First-principles data

tetragonal P42/nmc Hf0.5Zr0.5O2 with Ge substituting 6.25% of the cations, epitaxial constraint: polar phase (111), biaxial strain +3%, orientation of lowest energy for this phase, 1 SQS, Hf15Zr15Ge2O64 by DFT-LDA (remark: the same calculation in r2SCAN+rVV10 missed its lab check; the tetragonal cell is distorted, and is tetragonal only on average) -> energy relative to the monoclinic film 10.7 meV per formula unit
Si:ZrO2 in the antipolar Pbca phase, 6.25 cation% Si, epitaxial constraint: polar phase (001), biaxial strain +1%, orientation of lowest energy for this phase, 1 SQS, Zr30Si2O64 by r2SCAN+rVV10 (remark: not checked against measurements) -> energy relative to the monoclinic film 70.8 meV per formula unit
Si:Hf0.5Zr0.5O2 in the antipolar Pbca phase, 6.25 cation% Si, epitaxial constraint: polar phase (001), biaxial strain +2%, orientation of lowest energy for this phase, 1 SQS, Hf15Zr15Si2O64 by HSE06 on r2SCAN+rVV10 geometries (remark: not checked against measurements) -> energy relative to the monoclinic film 127.6 meV per formula unit
tetragonal P42/nmc HfO2 with Si substituting 6.25% of the cations, epitaxial constraint: polar phase (111), biaxial strain -3%, orientation of lowest energy for this phase, 1 SQS, Hf30Si2O64 by DFT (PBEsol) (remark: the same calculation in r2SCAN+rVV10 missed its lab check; the monoclinic phase is strongly distorted; the tetragonal cell is distorted, and is tetragonal only on average) -> energy relative to the monoclinic film -31.7 meV per formula unit
polar o-ZrO2 with 6.25% of the cations replaced by Ge, epitaxial constraint: polar phase (001), biaxial strain +3%, orientation of lowest energy for this phase, 1 SQS, Zr30Ge2O64 by DFT (PBEsol) (remark: not checked against measurements) -> energy relative to the monoclinic film 75.5 meV per formula unit
polar orthorhombic (Pca21) ZrO2 with Al on 6.25% of the cation sites and compensating vacancies on 1.56% of the O sites, epitaxial constraint: polar phase (001), biaxial strain +3%, orientation of lowest energy for this phase, 1 SQS, Zr30Al2O63 by r2SCAN meta-GGA (remark: not checked against measurements) -> energy relative to the monoclinic film 76.5 meV per formula unit
polar orthorhombic (Pca21) HfO2 with Al on 6.25% of the cation sites and compensating vacancies on 1.56% of the O sites, epitaxial constraint: polar phase (001), biaxial strain +3%, orientation of lowest energy for this phase, 1 SQS, Hf30Al2O63 by r2SCAN+rVV10 (remark: not checked against measurements) -> energy relative to the monoclinic film 75.9 meV per formula unit
tetragonal (P42/nmc) phase of ZrO2 doped with Y on 6.25% of cation sites, with 1.56% of the O sites vacant for charge compensation, epitaxial constraint: polar phase (111), biaxial strain +3%, orientation of lowest energy for this phase, 1 SQS, Zr30Y2O63 by DFT (PBEsol) (remark: the same calculation in r2SCAN+rVV10 missed its lab check; the tetragonal cell is distorted, and is tetragonal only on average) -> energy relative to the monoclinic film 20.9 meV per formula unit